With MACE-MPA-0 (machine-learned potential), we obtain for a neutral Te vacancy (VTe) (site 5 of 6) in trigonal HfZrPtTe6 (P3m1, trigonal) (36-atom supercell, referenced to the pure elements) (remark: doubtful: it includes the strain energy of another functional's geometry) a formation energy of 1.51 eV.

Calculations on a neutral Zr vacancy (VZr) (11-fold site) in triclinic Zr3Pd4Sb4 (P1, triclinic) (33-atom supercell, referenced to the pure elements) with BEEF-vdW (remark: doubtful: it includes the strain energy of another functional's geometry) yield a formation energy of 2.49 eV.

With GGA-PBEsol, we obtain for the neutral N self-interstitial (N_i) in hexagonal BaCeN2 (P6_3/mmc, hexagonal) (32-atom supercell, referenced to the pure elements) a formation energy of 0.37 eV.

With r²SCAN, we obtain for neutral Zn on the Cd site (ZnCd) (next to 1 S and 3 Se) in trigonal ordered Cd0.25Zn0.75S0.75Se0.25 (P3m1, trigonal) (48-atom supercell, referenced to the pure elements) a formation energy of -0.51 eV.

With GGA-PBEsol, we obtain for a neutral Ga interstitial in YRh2GaSi (P4/nmm) (30-atom cell, from the pure elements) a formation energy of 2.00 eV.

Calculations on a neutral Tl vacancy (VTl) in tetragonal thallium metaperiodate (TlIO4) (I4_1/a, tetragonal) (24-atom supercell, referenced to the pure elements) with GGA-PBEsol yield a formation energy of 3.17 eV.

With AM05, we obtain for neutral Ga on the Al site (GaAl) in orthorhombic Hf2Ga2Al (Fdd2, orthorhombic) (30-atom supercell, referenced to the pure elements) (remark: doubtful: it includes the strain energy of another functional's geometry) a formation energy of -0.05 eV.

With SevenNet-0 (machine-learned potential), we obtain for a neutral Sc vacancy (VSc) (site 2 of 3) in tetragonal Sc2InN3 (P4/mmm, tetragonal) (48-atom supercell, referenced to the pure elements) a formation energy of 6.48 eV.